First-principles data

Q: What does SCAN+rVV10 give for the Ta₃Mo₄ (0001) surface [R3̄m, rhombohedral] (13.0 Å film)?
A: The electronic DOS in a window of about ±0.2 eV centered on the Fermi energy is 0.696 states/eV per atom.

Task: estimate the PBEsol result for CoPt₃Ni₃ [Imm2, orthorhombic].
Answer: electronic DOS in a window of about ±0.2 eV centered on the Fermi energy 1.227 states/eV per atom, electron spin polarization in an energy window around EF -57.04 %, Voigt–Reuss–Hill shear modulus 102.1 GPa, Hill Young's modulus EH 269.5 GPa, maximum local spin moment 1.921 μB and Poisson's ratio νH in the Hill approximation 0.320